First-principles data

Bi3 Sb1 Se6 (P2$_1$/m, no. 11), (010) face, 6.1 Å film by HSE12s (remark: doubtful: the cells may differ in a second way, such as a distortion that only some of them made, so their differences needn't come from the stated change) -> calculated smallest direct gap 1.558 eV
YPd2Zn4 (P42/mnm), (100) surface, 7.3 Å film by DFT-r2SCAN -> surface energy 1.54 J/m²